First-principles data

Bi2Be3Cl12 (011) (Amm2) was studied in r2SCAN+rVV10, where its surface energy equals 0.22 J/m2.